First-principles data

Crystal  System  Method  Remark  Result
an isolated pair of neutral Cs and Ir atoms  lowest electronic state found, relative to the separate atoms  scalar-relativistic PBE0  not checked against measurements  E_int at R = 0.9 Å 533.4 eV; E_int at R = 1 Å 335.6 eV; E_int at R = 1.1 Å 211.5 eV
isolated neutral Ne–P atom pair  lowest-energy state found, with respect to the isolated atoms  scalar-relativistic MP2  not checked against measurements  E_int at R = 0.8 Å 87.20 eV; E_int at R = 0.9 Å 52.17 eV; E_int at R = 1 Å 32.31 eV; E_int at R = 1.1 Å 20.80 eV; E_int at R = 1.2 Å 13.96 eV; E_int at R = 1.3 Å 9.782 eV
isolated neutral Be–Br atom pair  lowest-energy state found, with respect to the isolated atoms  scalar-relativistic CCSD(T)  not checked against measurements  E_int at R = 0.1 Å 9751.2 eV; E_int at R = 0.125 Å 6756.8 eV; E_int at R = 0.15 Å 4883.7 eV; E_int at R = 0.2 Å 2788.7 eV; E_int at R = 0.25 Å 1755.7 eV; E_int at R = 0.3 Å 1195.3 eV
isolated neutral Ni–La atom pair  lowest-energy state found, with respect to the isolated atoms  scalar-relativistic LDA  not checked against measurements  E_int at R = 0.7 Å 693.3 eV; E_int at R = 0.8 Å 403.8 eV; E_int at R = 0.9 Å 233.6 eV; E_int at R = 1 Å 135.6 eV; E_int at R = 1.1 Å 79.27 eV; E_int at R = 1.2 Å 46.05 eV
isolated neutral Si–Co atom pair  lowest-energy state found, with respect to the isolated atoms  scalar-relativistic LDA  not checked against measurements  E_int at R = 1.8 Å -3.986 eV; E_int at R = 2 Å -4.481 eV
isolated neutral Ca–Rh atom pair  lowest-energy state found, with respect to the isolated atoms  scalar-relativistic LDA  not checked against measurements  E_int at R = 2 Å -3.966 eV
isolated neutral Lu–Au atom pair  lowest-energy state found, with respect to the isolated atoms  scalar-relativistic Hartree-Fock  not checked against measurements  E_int at R = 1.6 Å 20.15 eV; E_int at R = 1.8 Å 8.152 eV; E_int at R = 2 Å 2.544 eV; E_int at R = 2.2 Å -0.107 eV
an isolated pair of neutral Ar and Ba atoms  lowest electronic state found, relative to the separate atoms  scalar-relativistic ωB97M-V  not checked against measurements  E_int at R = 0.25 Å 10268.1 eV; E_int at R = 0.3 Å 6703.0 eV; E_int at R = 0.35 Å 4520.2 eV; E_int at R = 0.4 Å 3180.6 eV; E_int at R = 0.45 Å 2319.0 eV; E_int at R = 0.5 Å 1736.8 eV